Simulation summary

Calculations on Bi2Fe4O9 (Pbam) (transition: Néel) with HSE06 fit to orders yield a Curie-Weiss temperature from HSE06 energy mapping of -901 K. Calculations on copper monoxide (CuO) (P42/mmc, No. 131) (transition: Néel) with HSE06 fit to orders yield a Curie-Weiss temperature from HSE06 energy mapping of -88 K. Calculations on Ra4AcThMo2O12 (P2/m) (transition: Néel) with HSE06 fit to orders yield a Curie-Weiss temperature from HSE06 energy mapping of -46 K. Calculations on Fe2WO6 (R3m) (transition: Néel) with HSE06 fit to orders yield a Curie-Weiss temperature from HSE06 energy mapping of -1071 K. Calculations on Li3MgNi3RuO8 (P2, No. 3) (transition: Néel) with HSE06 fit to orders yield a Curie-Weiss temperature from HSE06 energy mapping of -123 K. With HSE06 fit to orders, we obtain for MnVSiO4 (Pnma) (transition: Néel) a Curie-Weiss temperature from HSE06 energy mapping of -252 K.